Computed values

With TASK, we obtain for a regular Si atom (as a self-trapping site) near the interface of HfO2/SiO2 on Si0.75Ge0.25(001) strained to Si (2.4 Å into the amorphous SiO2 from interface 4, the lower (001) face of Si0.75Ge0.25 against SiO2, at a site bonded to 4 O) (remark: one site in one model; shallow levels aren't counted) a stable charge state across the Si0.75Ge0.25 band gap of 0.00 e.